Task: estimate the AM05 result for a neutral aluminum-site vacancy in RbAlC2O6 [R-3] (40-atom cell, from the pure elements) (remark: doubtful: it includes the strain energy of another functional's geometry).
Answer: ΔEf 12.0 eV

Task: estimate the PET-OMat-S (machine-learned potential) result for a neutral carbon-site vacancy in Ti4AuC2As [P-6m2] (32-atom cell, from the pure elements).
Answer: ΔEf 2.7 eV